DFT results

- reaction Ru(hfac)(CO)2* → Ru(hfac)(CO)* + CO* on Ru(0001), hfac: hexafluoroacetylacetonate: optB88-vdW//rev-vdW-DF2 (remark: the same calculation in rev-vdW-DF2 missed its lab check) forward activation barrier from the adsorbed reactant 0.52 eV
- C2* → 2 C* on the Mo(111) surface: rev-vdW-DF2 (remark: this method missed its lab check) forward activation barrier from the adsorbed reactant 2.05 eV
- reaction Rh(C2H4)2(Cp)* → Rh(C2H4)(Cp)* + C2H4* on Rh(111): RPBE//rev-vdW-DF2 (remark: a lower path, on which other bonds change too, may exist; the reactant is unbound in this method, so this means little) forward activation barrier from the adsorbed reactant 1.50 eV